DFT results

Bi7SbSe12 (space group Pm, No. 6), on the lattice of Bi7SbS12; PBEsol+D3; theoretical band gap: 0.80 eV
Ga4Ta2Sc (space group I4/mmm, No. 139); HSE06 hybrid DFT (remark: without LO-TO splitting); highest zone-center phonon frequency: 277 cm-1
Y2FeMoCSi2 (space group Cm); DFT (PBEsol); density of states within about 0.2 eV of the Fermi level: 0.653 states/eV per atom
MoPtPdCu (space group F-43m); DFT (PBEsol); lowest optical phonon at the zone centre (negative if imaginary): 111.8 cm⁻¹
AuPtRh2Mg4 (space group R-3m, No. 166), +1% biaxial strain in the (0001) plane; r2SCAN meta-GGA; lattice constant a: 4.465 Å; lattice constant c: 21.54 Å; density: 9.311 g/cm³; mean distance to the nearest neighbour: 2.670 Å; shortest distance from Rh to its first shell of neighbours: 2.667 Å; longest distance from Rh to its first shell of neighbours: 2.752 Å
Ga2Ti2Fe (space group P4/mbm, No. 127); PET-OMat-S (machine-learned potential); volume: 15.0 Å³/atom
Ni3PtSi2 (space group P-6m2, No. 187), at 1.5 GPa; r2SCAN meta-GGA; theoretical band gap: 0.00 eV
AlIn5N3As3 (space group P3m1, No. 156), +1.5% shear strain between [0001] and [11-20]; r2SCAN meta-GGA; mean distance to the nearest neighbour: 2.248 Å; shortest distance from N to its first shell of neighbours: 1.881 Å; longest distance from N to its first shell of neighbours: 2.301 Å
Sc4Ag2LiAl (space group R-3m); PET-OMat-S (machine-learned potential); formation energy: -0.23 eV/atom
HfTi2Se6 (space group C2/m); vdW-DF-cx; density of states within about 0.2 eV of the Fermi level: 0.207 states/eV per atom
MgCs2IBr3 (space group Immm, No. 71), at 1.5 GPa; DFT (PBEsol); volume: 35.9 Å³/atom
O (space group P41212, No. 92); rVV10 (remark: doubtful); volume: 17.6 Å³/atom
NbMoCr2N2 (space group P4mm), -0.5% biaxial strain in the (001) plane; r2SCAN meta-GGA; volume: 10.8 Å³/atom
TiNbAl6 (space group C2/m); r2SCAN meta-GGA; density of states within about 0.2 eV of the Fermi level: 0.315 states/eV per atom
CrGaF6 (space group R-3); MACE-MPA-0 (machine-learned potential); lowest optical phonon at the zone centre (negative if imaginary): 116.9 cm⁻¹
Sn5Cu2Ag (space group Cm, No. 8); r2SCAN meta-GGA; volume: 22.0 Å³/atom